{"formula": "interstitial hydrogen near the interface between amorphous HfO2 and monolayer MoS2", "case": "0.4 Å from interface 2 on the monolayer MoS2 side, q = +1: bonded to 1 O, q = -1: bonded to 1 Hf", "xc": "HSE06+D3(BJ)", "remark": "one site in one model; shallow levels aren't counted", "most stable charge state from VBM to CBM of ML MoS2 [e]": 1}
{"formula": "O dangling bond (backed by one Si) with added H near the interface of amorphous SiO2 on monolayer MoS2", "case": "3.4 Å from interface 2 on the amorphous SiO2 side", "xc": "HISS", "remark": "one site in one model; shallow levels aren't counted; a lower structure may be missing", "most stable charge state from VBM to CBM of ML MoS2 [e]": 0.00}